Simulation summary

| formula | space group | functional | remark | lowest q = 0 optical phonon frequency ν_opt (minus sign if imaginary) [1/cm] |
|---|---|---|---|---|
| trigonal HfTiAsP | #164 | GGA-PBEsol | - | 103.4 |
| tetragonal NbNiAl2 | #123 | PET-OMat-S (machine-learned potential) | - | 144.5 |
| V2Pd2C | R-3m | GGA-PBEsol | - | 75.86 |
| RuPdAs | F-43m | PET-MAD-S 1.6 (machine-learned potential) | - | 207.8 |
| hexagonal MgFe2 | #194 | GGA-PBEsol | - | 77.86 |
| trigonal RbKNaSb | #164 | MACE-MPA-0 (machine-learned potential) | - | 35.92 |
| tetragonal Hg3ZnTe4 | #121 | GGA-PBEsol | - | 22.92 |
| tetragonal Sr6Sb3O2 | #139 | GGA-PBEsol | - | 39.54 |
| Co2PtNi3 | Amm2 | PET-OMat-S (machine-learned potential) | - | 84.33 |
| Mg2Sn5 | P4/mbm | PET-MAD-S 1.6 (machine-learned potential) | - | 33.09 |
| orthorhombic Hf3Ti2C2N3 | #44 | GGA-PBEsol | - | 107.1 |
| orthorhombic Ba2Cu3O5 | #65 | MACE-MPA-0 (machine-learned potential) | - | 55.21 |
| Ta2WMo3N4 | P4mm | GGA-PBEsol | - | 85.64 |
| trigonal Ca3Zn2Ga | #164 | MACE-MPA-0 (machine-learned potential) | - | 56.91 |
| rhombohedral Ag4CuS2 | #166 | PET-OMat-S (machine-learned potential) | - | 31.67 |
| Hf2Ni4ZnGa | P-3m1 | PET-OMat-S (machine-learned potential) | - | 92.59 |
| tetragonal Fe4Co3Pd | #139 | GGA-PBEsol | - | 136.9 |
| trigonal Y2Pt4InAl | #164 | GGA-PBEsol | - | 61.40 |
| orthorhombic La3Pd3Ge | #44 | GGA-PBEsol | - | 44.83 |
| trigonal Ta2VO6 | #162 | PET-OMat-S (machine-learned potential) | - | -25.44 |
| rhombohedral TaMo6 | #148 | GGA-PBEsol | - | 139.7 |
| tetragonal Hf4GeSi | #124 | PET-OMat-S (machine-learned potential) | - | 94.54 |
| tetragonal Au5Sn4 | #87 | GGA-PBEsol | - | 33.72 |
| monoclinic W2CoNi | #12 | MACE-MPA-0 (machine-learned potential) | - | 68.03 |
| orthorhombic Ag2SiSe3 | #36 | SevenNet-l3i5 (machine-learned potential) | - | 21.39 |
| orthorhombic SrAg5Se4 | #71 | PET-OMat-S (machine-learned potential) | - | 32.73 |
| rhombohedral Ag2TcBr6 | #148 | optB88-vdW | - | 26.56 |
| tetragonal Pt7Ga2Sn | #139 | PET-MAD-S 1.6 (machine-learned potential) | - | 51.77 |
| monoclinic Ca5As4P4 | #12 | PET-OMAD-S (machine-learned potential) | - | 74.99 |
| Hf2ZrCo3 | P4/mmm | r²SCAN | doubtful | 74.28 |
| tetragonal V8W | #139 | GGA-PBEsol | - | 130.2 |
| CsScCdCl6 | P312 | GGA-PBEsol | - | 41.97 |